With GFN1-xTB (tight binding), we obtain for ordered Mo₀.₇₅W₀.₂₅SSe (Pm) (remark: doubtful: it includes the strain energy of another functional's geometry) an energy of mixing ΔE_mix (reference states: WSSe and MoSSe, both in space group Pnnm) of -25.63 meV atom⁻¹.
Calculations on ordered Mo₀.₅W₀.₅SSe (P2/m) with LDA (VWN) (remark: doubtful: it includes the strain energy of another functional's geometry) yield an energy of mixing ΔE_mix (reference states: WSSe and MoSSe, both in space group Pnnm) of -1.809 meV atom⁻¹.